DFT results

| formula | space group | system | method | remark | result |
|---|---|---|---|---|---|
| SrRu2As2 | I4/mmm | - | r²SCAN | - | electronic DOS in a window of about ±0.2 eV centered on the Fermi energy 0.331 states/eV per atom |
| trigonal AgCuCl₂ (silver copper chloride) | P3m1 | - | GGA-PBE | - | calculated band gap Eg 0.33 eV |
| monoclinic PdSeS (001) | P2₁/c | 8.4 Å thick layer | GGA-PBEsol | - | surface energy per unit area 0.61 J/m2 |
| CuPt-ordered GaP₀.₅As₀.₅ (112̄0) | - | 5.9 Å thick layer | HSEsol | - | ionization potential 5.62 eV |
| cubic intermetallic Na₃Au | Fm3̄m | - | GGA-PBEsol | - | electronic DOS in a window of about ±0.4 eV centered on the Fermi energy 0.287 states/eV per atom; frequency of the highest optical mode at Γ in the computed cell 167.1 1/cm |
| Sn3C2Ge | P3m1 | N substituting for C (site 2 of 2), 12.5% N | GGA-PBEsol | - | electronic DOS in a window of about ±0.4 eV centered on the Fermi energy 0.246 states/eV per atom |
| Cd2Zn3S3Se2 | R3m | (11-20) surface, 3.9 Å film | LDA | - | surface energy per unit area 0.44 J/m2 |
| trigonal HfTiVN₃ (hafnium titanium vanadium nitride) | P3m1 | - | GGA-PBEsol | - | electronic DOS in a window of about ±0.4 eV centered on the Fermi energy 0.512 states/eV per atom |
| monoclinic In₄AlGaAs₆ (indium aluminum gallium arsenide) | Cm | - | GGA-PBEsol | - | average distance d_avg from Ga to the 4 nearest atoms 2.471 Å; average distance d_avg from Al to the 4 nearest atoms 2.472 Å |
| Bi₃Sb₃Se₃TeS₅ | - | nanosheet | HSE | - | calculated band gap Eg 1.28 eV |
| hexagonal Ta₂NbP₃ (tantalum niobium phosphide) | P6̄2m | - | PET-OMat-S (machine-learned potential) | - | modulus of rigidity (Hill average) 123.6 GPa; E_VRH 306.5 GPa; elastic modulus C11 286.2 GPa; elastic modulus C12 127.0 GPa; elastic modulus C13 132.6 GPa; elastic modulus C33 449.5 GPa |
| HfTi2VO8 | Cm | - | SevenNet-0 (machine-learned potential) | - | aggregate shear-wave velocity VS 3.148 km/s; ΘD (elastic) 450.0 K |
| Mn2Fe2Co | C2/m | (100) surface, 5.7 Å film | RPBE | doubtful: it includes the strain energy of another functional's geometry | surface energy per unit area 2.52 J/m2 |
| tetragonal intermetallic RhNiAl₂ | P4/mmm | - | PET-OMat-S (machine-learned potential) | - | heat of formation -0.85 eV atom⁻¹ |
| GaAlN2 | R3m | C substituting for N (next to 1 Al and 3 Ga), 1 in 14 | GGA-PBEsol | doubtful: the moment doesn't fit the electron count, so bands are partly filled on this k-mesh | total magnetization of the cell 0.812 μB; highest spin magnetic moment among all atomic sites 0.109 μB |
| rhombohedral Fe₂CoNi₃O₈ (iron cobalt nickel oxide) | R3̄m | - | GGA-PBEsol | doubtful | electronic DOS in a window of about ±0.4 eV centered on the Fermi energy 0.375 states/eV per atom; spin polarisation near the Fermi level -52.03 %; highest spin magnetic moment among all atomic sites 3.376 μB |
| hexagonal TaWS₄ (tantalum tungsten sulfide) | P6̄m2 | neutral Fᵢ center, 24-atom supercell, referenced to the pure elements | PBE+D3(BJ) | - | formation energy -0.31 eV |
| orthorhombic ordered Sn₀.₅Ge₀.₅O₂ (010) | Cmmm | 9.8 Å thick layer | HSE06@PBE | - | calculated band gap Eg 2.45 eV |
| tetragonal intermetallic LiCu₃ (100) | I4/mmm | 5.5 Å thick layer | PBEsol+D3(BJ) | doubtful | electronic DOS in a window of about ±0.2 eV centered on the Fermi energy 0.330 states/eV per atom |
| FeB-type titanium monosilicide | - | - | LDA (VWN) | - | electronic DOS in a window of about ±0.2 eV centered on the Fermi energy 0.318 states/eV per atom |
| alpha-germanium telluride (112̄0) | R3m | 12.7 Å thick layer | RPBE | - | ionization potential 4.65 eV |
| trigonal ordered MoS₀.₅Se₁.₅ | P3m1 | neutral V_Se center (site 2 of 3), supercell of 24 atoms | HSE06@PBE | - | calculated widest gap in the density of states around EF 0.746 eV; calculated gap between the highest occupied and lowest unoccupied levels 0.746 eV |
| tetragonal SrCu₂O₂ (strontium copper oxide) | I4₁/amd | N_O center, with 25% nitrogen | r²SCAN | - | total magnetization of the cell 1 μB; highest spin magnetic moment among all atomic sites 0.308 μB |
| cubic Laves phase HfFe₂ | - | Mo_Fe center, 1 of 16 replaced | GGA-PBEsol | doubtful: it includes the strain energy of another functional's geometry | energy of substitution 0.81 eV |